DFT results

crystal  space group  functional  result
epsilon-vanadyl phosphate  Cc  GW (G0W0@r2SCAN)  calculated E_gap 3.74 eV
tetragonal CsNa4Bi4  P4/mmm  r2SCAN+rVV10  V/N 32.9 Å3/atom
cubic Li7Cu4Si4  P-43m  DFT-r2SCAN  calculated density 3.59 g/cm³; E_coh per atom 3.23 eV atom⁻¹; density of states at the Fermi level 0.307 per eV per atom
orthorhombic PbSn2Cl6  P212121  DFT-HSE06  calculated Eg^dir 4.26 eV
Rb3C6H2  R-3m  r2SCAN+rVV10  calculated density 2.81 g/cm³; decomposition energy ΔEd (compound minus competing phases) 6 meV per atom; E_coh per atom 4.99 eV atom⁻¹; density of states at the Fermi level 0.18 per eV per atom
tetragonal Cs3LaI4Br2  P-4  DFT-r2SCAN  calculated density 4.21 g/cm³; decomposition energy ΔEd (compound minus competing phases) 9 meV per atom; E_coh per atom 3.30 eV atom⁻¹
orthorhombic AgCd2InSe4  Pmn21  DFT-HSE06  calculated Eg^dir 1.29 eV
orthorhombic HgZn3  Cmcm  DFT-r2SCAN  formation enthalpy 0.09 eV atom⁻¹
rhombohedral Li15Cu8As6  R-3m  BEEF-vdW  calculated density 4.45 g/cm³; density of states at the Fermi level 0.11 per eV per atom
Ge5Sb2Se8  Cm  rev-vdW-DF2  magnetic moment per atom 0.00 μ_B/atom
rhombohedral Li2BaMg2Si2  R-3m  DFT-PBEsol  λ⟨ω²⟩ 90 meV²; ωln 18.1 meV
hexagonal Li3CaCu2  P6/mmm  DFT-r2SCAN  calculated E_gap 0.00 eV